1. Cs-Ag compound CsAg (R-3m): DFT (r2SCAN) net moment 0.00 μB per atom
2. Ce5Si3 (I4/mcm): DFT (r2SCAN) net moment 0.86 μB per atom
3. Li5Mn2Fe3O10 (lithium manganese iron oxide) (C2/c): r2SCAN+U net moment 0.00 μB per atom
4. Ga2GeO5 (Pnnm): hybrid DFT (HSE06) net moment 0.00 μB per atom
5. Ti2TcIr (Fm-3m): r2SCAN+rVV10 net moment 0.00 μB per atom
6. Sr-Ir-Zn compound Sr3IrZn3 (C2/m): r2SCAN+rVV10 net moment 0.00 μB per atom
7. thortveitite-type magnesium pyrophosphate: DFT (r2SCAN) net moment 0.00 μB per atom
8. LaRu3B2 (lanthanum ruthenium boride) (P6/mmm): DFT-LDA net moment 0.00 μB per atom
9. Cu8Sn3MoSe4S8 (Cm): DFT (r2SCAN) (remark: the magnetic order is undecided) net moment 0.08 μB per atom
10. PbMg8Cd23Se32 (lead magnesium cadmium selenide) (P-42m): HSEsol net moment 0.00 μB per atom
11. half-Heusler ZrNiSb: DFT (r2SCAN) net moment 0.00 μB per atom
12. K5ScO4 (potassium scandium oxide) (Pmmn): DFT (r2SCAN) net moment 0.00 μB per atom
13. YGa7N8 (yttrium gallium nitride) (Cm): DFT (r2SCAN) net moment 0.00 μB per atom
14. Mg16Cr7N24Se (Pm): DFT (r2SCAN) (remark: the magnetic order is undecided) net moment 0.17 μB per atom
15. Ni2FeSbO6 (R3): DFT (r2SCAN) net moment 0.00 μB per atom
16. Cu2HgGeTe2Se2 (C2): HSEsol net moment 0.00 μB per atom
17. Mn2GaB2 (manganese gallium boride) (Cmmm): DFT (r2SCAN) net moment 0.00 μB per atom
18. Ba-Ca-Sn compound BaCaSn (Pnma): DFT (r2SCAN) net moment 0.00 μB per atom
19. Y15TiO16(O2)8 (Cm): DFT (r2SCAN) (remark: the magnetic order is undecided) net moment 0.02 μB per atom
20. Ag3AuTe2 (silver gold telluride) (I4132): r2SCAN+rVV10 net moment 0.00 μB per atom
21. Y2MoO5 (yttrium molybdenum oxide) (Pnma): r2SCAN+U (remark: the magnetic order is undecided) net moment 0.25 μB per atom
22. HgC4N2H14Cl4 (P21/c): r2SCAN+D4 net moment 0.00 μB per atom
23. Hf15VO32 (hafnium vanadium oxide) (Im-3m): DFT (r2SCAN) (remark: the magnetic order is undecided) net moment 0.02 μB per atom
24. Ag2HgGeSeS3 (Pmn21): r2SCAN+rVV10 net moment 0.00 μB per atom
25. FeIn8(PF6)7F6 (P1): DFT (r2SCAN) (remark: the magnetic order is undecided) net moment 0.08 μB per atom
26. InSb2Se3 (P-3m1): r2SCAN+rVV10 net moment 0.00 μB per atom
27. ReAl15C8 (rhenium aluminum carbide) (P3m1): DFT (r2SCAN) (remark: the magnetic order is undecided) net moment 0.04 μB per atom
28. ordered CuIn0.5Al0.5SeS (P1): r2SCANh net moment 0.00 μB per atom
29. PtS (platinum(II) sulfide) (P42/m): hybrid DFT (HSE06) net moment 0.00 μB per atom
30. La-Co-Al compound LaCoAl4 (Pmma): DFT (r2SCAN) net moment 0.00 μB per atom
31. ZnBe26Se27 (zinc beryllium selenide) (F-43m): DFT (r2SCAN) net moment 0.00 μB per atom
32. Rb3AuPb4 (Pmmn): DFT (r2SCAN) net moment 0.00 μB per atom